* Mg4RhAu (P4/mmm): DFT-LDA volume per atom 17 Å3/atom
* Cs₂MoOI₅ (I4mm, #107): CHGNet 0.3.0 (machine-learned potential) (remark: not the ground state) volume per atom 45 Å3/atom
* intermetallic Hf₂MoFe (Fm3̄m, #225): DFT-LDA volume per atom 16 Å3/atom
* yttrium niobium nitride Y₃NbN₄ (Cmmm, #65): r²SCAN volume per atom 13 Å3/atom